HSE06 hybrid DFT predicts that HgI3 [C2] has a theoretical energy gap of 2.40 eV.
r²SCAN+rVV10 gives monoclinic C14H13NO7 [P2_1] a theoretical energy gap of 2.51 eV.